## tetragonal Mg5O2Te3 (space group I-4m2)
MACE-MPA-0 (machine-learned potential) results
second-order elastic constant C11: 75.51 GPa
second-order elastic constant C12: 39.87 GPa
second-order elastic constant C13: 34.62 GPa
second-order elastic constant C33: 97.63 GPa
second-order elastic constant C44: -7.71 GPa

## cubic TaPt3 (space group Pm-3m)
EAM (force field) results
second-order elastic constant C11: 187.3 GPa
second-order elastic constant C12: 191.9 GPa
second-order elastic constant C44: 54.70 GPa